An O atom (bonded to 3 In and 1 Zn; 2.90 Å from the defect) at an O vacancy holding two H (charge +2; as one H on metal and a hydroxyl; the missing O was bonded to 3 In; nearest metals In at 2.1 Å, In at 2.1 Å, In at 2.2 Å, In at 3.0 Å and In at 3.5 Å) in amorphous 4:1:1 indium-gallium-zinc oxide was studied in r2SCAN (remark: not checked against measurements; a learned potential made the glass; the structure isn't a minimum in HSE06; without the cell's charged background, about 0.2 eV higher per unit of positive charge; with the core hole its sign may differ), where its ΔE_B(O 1s, initial state) with respect to the pristine-film O average equals -0.07 eV and its O 1s BE shift (initial state only, same atom, defective minus pristine) equals 0.17 eV.

An O atom (bonded to 3 In and 1 Ga; 2.81 Å from the defect) at an O vacancy (charge +2; the missing O was bonded to 2 In and 1 Ga; nearest metals Ga at 2.1 Å, In at 2.4 Å, In at 2.4 Å, In at 3.5 Å and Ga at 3.7 Å) in amorphous In-Ga-Zn oxide (In:Ga:Zn = 3:2:1) was studied in r2SCAN (remark: not checked against measurements; a learned potential made the glass; without the cell's charged background, about 0.2 eV higher per unit of positive charge; with the core hole its sign may differ), where its ΔE_B(O 1s, initial state) with respect to the pristine-film O average equals 1.07 eV and its O 1s BE shift (initial state only, same atom, defective minus pristine) equals 0.43 eV.

Within r2SCAN, an O atom (of a hydroxyl; neighbours In at 2.16 Å (which has 6 O), In at 2.22 Å (5 O), In at 2.46 Å (6 O); H at 0.970 Å; 0.97 Å from the defect) at interstitial H (charge +1; as a hydroxyl; nearest metals In at 2.5 Å, In at 2.6 Å, In at 2.6 Å, In at 2.8 Å and In at 3.1 Å) in amorphous 10:1:1 indium-gallium-zinc oxide (remark: not checked against measurements; a learned potential made the glass; includes a lasting rearrangement of the glass; without the cell's charged background, about 0.2 eV higher per unit of positive charge; with the core hole its sign may differ) is found to have a ΔE_B(O 1s, initial state) with respect to the pristine-film O average of 0.85 eV and an O 1s BE shift (initial state only, same atom, defective minus pristine) of 0.91 eV.

An O atom (bonded to 2 Ga and 1 Zn; 2.87 Å from the defect) at an O vacancy holding one H (charge +1; as H on metal; the missing O was bonded to 2 Ga and 1 Zn; nearest metals Ga at 1.7 Å, Zn at 2.0 Å, Ga at 2.5 Å, Zn at 2.9 Å and Ga at 3.1 Å) in amorphous Ga-Zn oxide (Ga:Zn = 2:1) was studied in r2SCAN (remark: not checked against measurements; a learned potential made the glass; includes a lasting rearrangement of the glass; without the cell's charged background, about 0.2 eV higher per unit of positive charge; with the core hole its sign may differ), where its ΔE_B(O 1s, initial state) with respect to the pristine-film O average equals -0.36 eV and its O 1s BE shift (initial state only, same atom, defective minus pristine) equals -0.01 eV.

Within r2SCAN, an O atom (bonded to 1 Ga and 3 Zn; 3.18 Å from the defect) at interstitial H (charge -1; as a hydroxyl; nearest metals Zn at 2.6 Å, Zn at 2.6 Å, Zn at 2.6 Å, Ga at 2.7 Å and Zn at 2.7 Å) in amorphous 1:3:6 indium-gallium-zinc oxide (remark: not checked against measurements; a learned potential made the glass; metals trap two of the electrons, and in HSE06 such forms are almost never as stable as charge +1; includes a lasting rearrangement of the glass; without the cell's charged background, about 0.2 eV higher per unit of positive charge; with the core hole its sign may differ) is found to have a ΔE_B(O 1s, initial state) with respect to the pristine-film O average of 0.30 eV and an O 1s BE shift (initial state only, same atom, defective minus pristine) of -0.05 eV.

An O atom (bonded to 2 Ga and 1 Zn; 2.90 Å from the defect) at an O vacancy holding one H (charge +1; as H on metal; the missing O was bonded to 3 Ga; nearest metals Ga at 1.9 Å, Ga at 2.4 Å, Ga at 2.8 Å, Zn at 2.9 Å and Zn at 3.4 Å) in amorphous gallium zinc oxide with an atomic Ga:Zn ratio of 1:1 was studied in r2SCAN (remark: not checked against measurements; a learned potential made the glass; without the cell's charged background, about 0.2 eV higher per unit of positive charge; with the core hole its sign may differ), where its ΔE_B(O 1s, initial state) with respect to the pristine-film O average equals -0.15 eV and its O 1s BE shift (initial state only, same atom, defective minus pristine) equals -0.24 eV.

Within r2SCAN, an O atom (bonded to 2 In and 1 Ga; 3.09 Å from the defect) at an O vacancy (charge 0; the missing O was bonded to 3 In and 1 Ga; nearest metals Ga at 1.6 Å, In at 2.1 Å, In at 2.6 Å, In at 2.6 Å and Ga at 3.6 Å) in amorphous indium gallium oxide with an atomic In:Ga ratio of 1:1 (remark: not checked against measurements; a learned potential made the glass; with the core hole its sign may differ) is found to have a ΔE_B(O 1s, initial state) with respect to the pristine-film O average of -0.49 eV and an O 1s BE shift (initial state only, same atom, defective minus pristine) of -0.13 eV.

Within r2SCAN, an O atom (bonded to 1 In, 1 Ga and 1 Zn; 3.57 Å from the defect) at interstitial H (charge +1; as a hydroxyl; nearest metals Ga at 2.5 Å, In at 2.6 Å, In at 2.6 Å, In at 2.8 Å and Zn at 3.2 Å) in amorphous 2:3:1 indium-gallium-zinc oxide (remark: not checked against measurements; a learned potential made the glass; includes a lasting rearrangement of the glass; without the cell's charged background, about 0.2 eV higher per unit of positive charge; with the core hole its sign may differ) is found to have a ΔE_B(O 1s, initial state) with respect to the pristine-film O average of -0.19 eV and an O 1s BE shift (initial state only, same atom, defective minus pristine) of 0.10 eV.

An O atom (neighbours Ga at 1.83 Å (which has 4 O), Ga at 1.95 Å (5 O), In at 2.08 Å (6 O); 2.68 Å from the defect) at an O vacancy holding two H (charge 0; as two H on metals; the missing O was bonded to 1 In and 2 Ga; nearest metals Ga at 1.9 Å, Ga at 2.0 Å, In at 2.5 Å, In at 3.1 Å and In at 3.3 Å) in amorphous indium gallium oxide with an atomic In:Ga ratio of 2:1 was studied in r2SCAN (remark: not checked against measurements; a learned potential made the glass; with the core hole its sign may differ), where its ΔE_B(O 1s, initial state) with respect to the pristine-film O average equals -0.21 eV and its O 1s BE shift (initial state only, same atom, defective minus pristine) equals -0.48 eV.

An O atom (bonded to 1 In and 3 Zn; 2.82 Å from the defect) at two interstitial H from a split H2 (charge 0; as one H on metal and a hydroxyl; the metals nearest to either H are Zn at 1.7 Å, Zn at 1.8 Å, In at 2.7 Å, Zn at 2.7 Å and Zn at 2.7 Å) in amorphous In-Ga-Zn oxide (In:Ga:Zn = 5:1:6) was studied in r2SCAN (remark: not checked against measurements; a learned potential made the glass; with the core hole its sign may differ), where its ΔE_B(O 1s, initial state) with respect to the pristine-film O average equals -0.15 eV and its O 1s BE shift (initial state only, same atom, defective minus pristine) equals -0.07 eV.

Within r2SCAN, an O atom (bonded to 3 Ga; 2.51 Å from the defect) at interstitial H (charge -1; as H on metal; nearest metals Ga at 1.6 Å, Ga at 1.7 Å, Ga at 2.7 Å, Ga at 3.1 Å and Ga at 3.1 Å) in amorphous indium gallium oxide with an atomic In:Ga ratio of 1:5 (remark: not checked against measurements; a learned potential made the glass; usually not the lowest form at this charge; without the cell's charged background, about 0.2 eV higher per unit of positive charge; with the core hole its sign may differ) is found to have a ΔE_B(O 1s, initial state) with respect to the pristine-film O average of -0.55 eV and an O 1s BE shift (initial state only, same atom, defective minus pristine) of -0.07 eV.

Within r2SCAN, an O atom (bonded to 2 Ga and 1 Zn; 1.76 Å from the defect) at interstitial H (charge +1; as a hydroxyl; nearest metals Ga at 2.4 Å, Ga at 2.8 Å, Ga at 2.8 Å, Zn at 2.8 Å and Ga at 2.9 Å) in amorphous 1:2:1 indium-gallium-zinc oxide (remark: not checked against measurements; a learned potential made the glass; includes a lasting rearrangement of the glass; without the cell's charged background, about 0.2 eV higher per unit of positive charge; with the core hole its sign may differ) is found to have a ΔE_B(O 1s, initial state) with respect to the pristine-film O average of 0.34 eV and an O 1s BE shift (initial state only, same atom, defective minus pristine) of 0.15 eV.

Within r2SCAN, an O atom (bonded to 3 In and 1 Ga; 2.80 Å from the defect) at an O vacancy (charge 0; the missing O was bonded to 2 Ga; nearest metals Ga at 1.6 Å, Ga at 1.7 Å, Ga at 2.6 Å, In at 3.3 Å and In at 3.5 Å) in amorphous indium gallium oxide with an atomic In:Ga ratio of 1:2 (remark: not checked against measurements; a learned potential made the glass; with the core hole its sign may differ) is found to have a ΔE_B(O 1s, initial state) with respect to the pristine-film O average of 0.61 eV and an O 1s BE shift (initial state only, same atom, defective minus pristine) of 0.03 eV.

Within r2SCAN, an O atom (bonded to 4 Zn; 3.14 Å from the defect) at an O vacancy holding two H (charge 0; as two H on metals; the missing O was bonded to 4 Zn; nearest metals Zn at 1.9 Å, Zn at 1.9 Å, Zn at 2.3 Å, Zn at 2.4 Å and Zn at 3.1 Å) in amorphous In-Zn oxide (In:Zn = 1:5) (remark: not checked against measurements; a learned potential made the glass; with the core hole its sign may differ) is found to have a ΔE_B(O 1s, initial state) with respect to the pristine-film O average of 0.21 eV and an O 1s BE shift (initial state only, same atom, defective minus pristine) of 0.14 eV.

An O atom (bonded to 2 In, 1 Ga and 1 Zn; 3.06 Å from the defect) at an O vacancy holding one H (charge -1; as H on metal; the missing O was bonded to 2 In and 2 Zn; nearest metals Zn at 1.7 Å, In at 2.2 Å, Zn at 2.3 Å, In at 2.6 Å and Zn at 3.7 Å) in amorphous 3:1:1 indium-gallium-zinc oxide was studied in r2SCAN (remark: not checked against measurements; a learned potential made the glass; it may ionize in a larger cell; metals trap two of the electrons, and in HSE06 such forms are almost never as stable as charge +1; without the cell's charged background, about 0.2 eV higher per unit of positive charge; with the core hole its sign may differ), where its ΔE_B(O 1s, initial state) with respect to the pristine-film O average equals 0.28 eV and its O 1s BE shift (initial state only, same atom, defective minus pristine) equals -0.20 eV.

An O atom (bonded to 2 In, 1 Ga and 1 Zn; to 3 In and 1 Ga without the defect; 1.87 Å from the defect) at an O vacancy (charge 0; the missing O was bonded to 2 In, 1 Ga and 1 Zn; nearest metals Ga at 2.2 Å, Zn at 2.2 Å, In at 2.3 Å, In at 2.6 Å and In at 3.0 Å) in amorphous 2:1:1 indium-gallium-zinc oxide was studied in r2SCAN (remark: not checked against measurements; a learned potential made the glass; includes a lasting rearrangement of the glass; with the core hole its sign may differ), where its ΔE_B(O 1s, initial state) with respect to the pristine-film O average equals 0.89 eV and its O 1s BE shift (initial state only, same atom, defective minus pristine) equals 0.51 eV.